* amorphous InGaZnO_x (In/Ga/Zn molar ratio 3/1/1), O atom (bonded to 4 In; 3.94 Å from the defect) at interstitial H (charge -1; as H on metal; nearest metals Zn at 1.6 Å, In at 1.9 Å, In at 2.3 Å, Zn at 3.0 Å and Zn at 3.5 Å): LAK on r2SCAN geometries (remark: such values missed their lab check; a learned potential made the glass; usually not the lowest form at this charge) ¹⁷O NMR quadrupolar coupling parameter C_Q -1.31 MHz
* monoclinic zirconium oxide (space group No. 14), chlorine-strontium pair (Cl_O–Sr_Zr), defect charge -1, O site with CN = 3, host d(O–Zr) = 2.05–2.16 Å: r2SCAN 2-atom average QTAIM charge for the lower-valued of 2 kinds of O site 2.3 Å from the defect centre -1.35 e, Bader charge of one O atom 2.3 Å from the defect center (higher value of the 2 types at that distance) -1.29 e, Bader charge on a single O atom at 2.8 Å from the defect centre -1.29 e, Bader charge on a single Zr atom at 2.8 Å from the defect centre 2.58 e, Bader charge on a single Zr atom at 2.9 Å from the defect centre 2.59 e, Bader charge on a single O atom at 3.0 Å from the defect centre -1.29 e
* rutile stannic oxide (space group No. 136), yttrium incorporated on the tin sublattice (Y_Sn), charge +1, spin 1, about C2v symmetry, nucleus: Sn with 6 O at 2.04 to 2.08 Å, 4.76 Å from the atom with the most spin, mean of 4 alike: HSE06 net spin within the atom's Voronoi cell 0.000 electrons, d-orbital spin population in the atom's PAW sphere 0.001 electrons
* amorphous indium zinc oxide with an atomic In:Zn ratio of 1:2, O atom (bonded to 2 In and 3 Zn; 3.96 Å from the defect) at an O vacancy (charge 0; the missing O was bonded to 2 In and 1 Zn; nearest metals Zn at 1.6 Å, In at 1.7 Å, In at 1.8 Å, In at 3.3 Å and Zn at 3.6 Å): r2SCAN (remark: not checked against measurements; a learned potential made the glass; with the core hole its sign may differ) O 1s binding energy shift without final-state effects, relative to the O average in the defect-free film -0.10 eV, change in the atom's initial-state O 1s binding energy on introducing the defect 0.01 eV